r2SCAN with the gap of G0W0@r2SCAN, with independent particles predicts that BaB4O7 [Pmn21, #31] (gap: G0W0) has a maximum principal long-wavelength index of refraction of 1.69 and an oscillator energy in the single-oscillator model of refractive index dispersion of 17.0 eV.